First-principles data

According to DFT-PBE, Hf3ZrO8 (P-4m2) has a ΔH_f of -3.40 eV/atom.
At the RPBE level, trigonal Ge3Sn2C3 (P3m1, no. 156) shows a computed bandgap of 0.00 eV.